First-principles data

MnPbCs₄Se₄ [I4̄] by DFT (PBE) => magnetic moment 0.00 μB/atom
Zr₂CsAsTe₂ [P6₃/mmc], NM calculation by r2SCAN meta-GGA => shear modulus 29 GPa, Young's modulus 74 GPa
SnNaN [P6₃mc] by the RPA on formation and cohesion (on PBEsol's orbitals) => cohesive energy by the RPA 3.14 eV per atom
BeCo₂Zr [Fm3̄m] by DFT (PBE) => density 7.21 g/cm³, energy above competing phases 84 meV/atom, cohesive energy 5.23 eV/atom, states at Fermi level 0.28 per eV per atom
Rb2Mn3S4 [Ibam] by DFT (PBE) => density 3.54 g/cm³, energy above competing phases -90 meV/atom, cohesive energy 3.77 eV/atom [measured: density 3.37 g/cm³ (orthorhombic, Cs2Mn3S4 type, single crystal, pycnometry)]
PuTh₂O₆ [P3̄m1] by r2SCAN meta-GGA => magnetic moment 0.00 μB/atom
TlNa₃ [Pm3̄n] by r2SCAN meta-GGA => density 3.83 g/cm³, energy above competing phases 26 meV/atom, cohesive energy 1.41 eV/atom, states at Fermi level 0.46 per eV per atom
Ga₃Au₁₂Ba₂Na₂ [C2/m] by r2SCAN meta-GGA => formation energy -0.41 eV/atom
Tl₃RbBr₂Cl₂ [R3̄m] by r2SCAN+rVV10 => formation energy -1.34 eV/atom
NaMgAlO3 [C2/m] by HSE06 hybrid DFT => formation energy -2.62 eV/atom
ZnI₃Br [I4₁22] by DFT (PBE) => magnetic moment 0.00 μB/atom
FeBa₂O₃ [P1] by r2SCAN+U => volume 18.4 Å³/atom